Computed values

GeSi₅ in #12, +3.6% (100) biaxial strain, out-of-plane dimension fixed
functional: PET-OMat-S (machine-learned potential)
elastic strain energy: 30.36 meV atom⁻¹
average of the two in-plane principal stresses (tension taken as positive): 6.100 GPa

wurtzite CuI, -0.8% uniaxial deformation along [0001]
functional: WC
elastic strain energy: 0.363 meV atom⁻¹
uniaxial tensile stress (negative in compression): -0.520 GPa

Ni₄Pt₄CoFe₃ in #25, +2% uniaxial deformation along [100], cell otherwise fixed
functional: EAM (force field)
elastic strain energy: 3.562 meV atom⁻¹
uniaxial tensile stress (negative in compression): 4.689 GPa

h-BN in P63/mmc, +1.2% biaxial strain in the (0001) plane
functional: DFT (LDA)
elastic strain energy: 8.867 meV atom⁻¹
average of the two in-plane principal stresses (tension taken as positive): 13.51 GPa

ordered Cs₀.₂₅K₀.₇₅Cl in #221, (001) plane strained biaxially by -1.6%
functional: DFT-PBE
elastic strain energy: 2.621 meV atom⁻¹
average of the two in-plane principal stresses (tension taken as positive): -0.666 GPa

ZnPt₃O₆ in #65, +1.5% uniaxial deformation along [100], cell otherwise fixed
functional: DFT-r2SCAN
elastic strain energy: 2.608 meV atom⁻¹
uniaxial tensile stress (negative in compression): 5.203 GPa

HfZr4N5 in C2/m, +3% shear strain between [010] and [100]
functional: MACE-MPA-0 (machine-learned potential)
elastic strain energy: 5.558 meV atom⁻¹
σ_shear: 4.904 GPa

ZrWC2 in P-6m2, +2.4% biaxial strain in the (0001) plane, other dimensions held
functional: SevenNet-l3i5 (machine-learned potential)
elastic strain energy: 25.44 meV atom⁻¹
average of the two in-plane principal stresses (tension taken as positive): 13.36 GPa